DFT results

Compound & Symmetry & Case & Method & Average nearest-neighbor distance around Ge (CN = 8) [angstrom] \\
\hline
PtRuNi$_2$Ge$_4$ & Pm & - & DFT-PBE & 2.615 \\
PdPt$_{3}$Si$_{2}$Ge$_{2}$ & #1 & superlattice period 2 + 2 & DFT-PBEsol & 2.680 \\